DFT results

Within EAM (force field), Ta8Co3NiAl12 (space group No. 166) (P = 7.5 GPa) (remark: doubtful: it relaxed to a cell whose proportions differ from the given one's by over 8%) is found to have a volume of 15.1 Å³ per atom.
Ga4BP5 (space group No. 160) was studied in HSE12, where its calculated smallest direct gap equals 1.698 eV.
NaGaCl3Br (space group No. 8) ([010] axis strained uniaxially by -3.6%) was studied in r²SCAN, where its longest distance from Br to its first shell of neighbours equals 2.329 Å.
NaCa3Ta4N8 (space group R-3m) (-0.75% uniaxial strain along [11-20]) was studied in r²SCAN, where its lattice constant c equals 16.77 Å, its density equals 8.517 g/cm³, its mean distance to the nearest neighbour equals 2.219 Å, its shortest distance from Na to its first shell of neighbours equals 2.444 Å, its longest distance from Na to its first shell of neighbours equals 2.451 Å and its mean transverse strain equals 0.147 %.
Within r²SCAN, Mo2Ga2C (space group No. 194) ([0001] axis strained uniaxially by -1.6%) is found to have a density of states within about 0.2 eV of the Fermi level of 0.402 states/eV per atom, an energy relative to the unstrained cell of 3.431 meV/atom and a uniaxial stress, positive in tension of -5.058 GPa.
NbMnAl (space group No. 194) was studied in HISS, where its density of states within about 0.2 eV of the Fermi level equals 0.397 states/eV per atom, its spin polarisation near the Fermi level equals 7.28 % and its largest spin moment on one atom equals 3.910 μB.
MoPd9Au2 (space group No. 139) was studied in TPSS, where its calculated band gap equals 0.00 eV.
Within BEEF-vdW, Mn4FePt3 (space group No. 47) (remark: doubtful: it includes the strain energy of another functional's geometry) is found to have an energy of formation of -0.18 eV per atom.
Within CHGNet 0.3.0 (machine-learned potential), Ba2MnP2O8 (space group No. 12) (-0.8% (001) biaxial strain) is found to have an energy relative to the unstrained cell of 0.765 meV/atom and a mean in-plane stress, positive in tension of -0.930 GPa.
Within r²SCAN, Cs2CuTlF6 (space group No. 225) is found to have a density of 5.816 g/cm³, a mean distance to the nearest neighbour of 2.249 Å, a lattice constant a of 9.044 Å and a mean distance from the Cs site to its 12 nearest neighbours of 3.215 Å.
BaSrCd2Zn2N4 (space group No. 38) was studied in r²SCAN, where its density equals 5.933 g/cm³, its mean distance to the nearest neighbour equals 2.107 Å, its lattice constant a equals 5.032 Å, its lattice constant b equals 5.080 Å, its lattice constant c equals 13.94 Å and its mean distance from the Cd site to its first shell of neighbours equals 2.618 Å.
Within GFN1-xTB (tight binding), YGa3N4 (space group No. 25) is found to have a bulk modulus of 89 GPa.
Mn5FeCo6 (space group No. 65) was studied in MACE-MPA-0 (machine-learned potential), where its volume equals 11.8 Å³ per atom.
Sr2Zn3Cd5 (space group P-4m2) (on the lattice of Sr2Zn3Al5) was studied in BEEF-vdW (remark: doubtful), where its density of states within about 0.2 eV of the Fermi level equals 0.510 states/eV per atom.
Within SCAN, In5Ga3Te8 (space group Pm) (remark: doubtful: it includes the strain energy of another functional's geometry) is found to have an energy of formation of -0.27 eV per atom.
KRhS2 (space group R3m) was studied in BEEF-vdW, where its bulk modulus equals 62 GPa.